MgZn2Te3(110) surface (Cmc21), 12.8 Å thick film | hybrid DFT (HSE06) | surface energy γ 0.26 J m⁻²